diamond cubic Si in Fd3̄m, substitutional tellurium next to substitutional gold, defect charge +1, total spin 1, approximate point group C3v
functional: PBEsol on HSE06 geometries
remark: the ground state is unsure
net spin magnetization summed over all Au sites: 0.30 electrons
net spin magnetization summed over all Si sites: 1.69 electrons
net spin magnetization summed over all Te sites: 0.02 electrons

rutile SnO2 in P42/mnm, Au on Sn's site, charge 0, spin 1/2, about C2h symmetry
functional: PBEsol on HSE06 geometries
net spin magnetization summed over all Au sites: 0.39 electrons
net spin magnetization summed over all O sites: 0.59 electrons
net spin magnetization summed over all Sn sites: 0.02 electrons